r²SCAN+rVV10 predicts that Y4AgTe2Se (P2/m, No. 10) has a N(EF) of 0.58 per eV per atom.